4H-SiC, point defect Gd_C, 4H polytype, quasi-cubic (k) C site, charge +2, 1 unpaired electron, Gd relaxed off the site
functional: DFT (r2SCAN)
d(Gd–Si) for the 3rd–4th closest Si atoms among the neighbours of Gd and of its original site: 2.68 Å
radial force constant for the 3rd to 4th shortest Gd–Si contacts (counting Si atoms neighbouring Gd or its unrelaxed site): 8.5 eV/Å²